{"compound": "BaMgNiF7", "space_group": "P2_1/c, monoclinic", "method": "r2SCAN+U", "n(Ba 5p) per atom summed over filled states": 6.0, "mean energy of the filled barium 5p states measured from the valence band edge [eV]": -8.95, "n(Ni 3d) per atom summed over filled states": 7.9, "mean energy of the filled nickel 3d states measured from the valence band edge [eV]": -3.11, "n(F 2p) per atom summed over filled states": 5.7, "mean energy of the filled fluorine 2p states measured from the valence band edge [eV]": -2.30}